First-principles data

CaAgScS3 [No. 11] was studied in r²SCAN, where its EFG Vzz (Sc) equals 0.90 ×10²¹ V/m², its η of the EFG at Sc equals 0.53, its magnitude of CQ(Sc) equals 4.79 MHz and its position of the highest-frequency peak in the scandium NQR spectrum equals 0.997 MHz.